DFT results

boron phosphide (BP) (F-43m, #216), interstitial-type Frank partial dislocation, partial with b = 1/3⟨111⟩ bounding a (111) stacking fault, ξ ∥ ⟨110⟩, lowest-energy core of those found, dipole supercell with cores 16 Å apart | r2SCAN (remark: not checked against measurements; the cell has little or no gap, so it may not be converged; an electronic state is unsure) | E_c at r_0 = b, B/P core average: 1.736 eV/Å | total energy per unit length of dislocation line, E_core + E_el + E_SF, B/P core average: 2.221 eV/Å